| Formula | Space group | Case | Method | Remark | Result |
|---|---|---|---|---|---|
| PdAg2F6 | P-31m | neutral F vacancy, 27-atom cell | HISS | - | calculated widest gap near the Fermi level 2.265 eV; calculated gap between filled and empty levels 2.265 eV; net spin moment of the cell 1 μB; largest spin moment on one atom 0.636 μB |
| hexagonal Mo3Ta4 | P6/mmm | - | hybrid DFT (HSE06) | - | calculated band gap 0.00 eV |
| orthorhombic MoNbTa6 | Cmmm | neutral niobium-on-molybdenum antisite, 32-atom cell, from the pure elements | DFT (r2SCAN) | - | defect formation energy 0.27 eV |
| (1 0 0) tetragonal MgCaBa6 surface | I4/mmm | 6.4 Å film | DFT (PBEsol) | - | calculated band gap 0.00 eV |
| rocksaline MoMgN2 | - | vanadium on the magnesium site, 1 in 8 | DFT (r2SCAN) | - | net spin moment of the cell 3 μB; largest spin moment on one atom 2.189 μB |
| Mn2MgO8 | - | tungsten on the manganese site in a sheet, 1 in 6 | HISS | doubtful: differences from other cells or methods may come from unequal k-meshes, smearings or other settings | calculated widest gap near the Fermi level 1.915 eV; calculated gap between filled and empty levels 1.915 eV; largest spin moment on one atom 0.710 μB |
| (1 0 0) orthorhombic TiWNb2O8 surface | Cmmm | 6.8 Å film | hybrid DFT (HSE06) | - | density of states within about 0.2 eV of the Fermi level 0.238 states/eV per atom |
| chalcopyrite SnZnAs2 | - | hafnium on the zinc site, 1 in 8 | LDA+U | - | calculated gap between filled and empty levels 0.000 eV |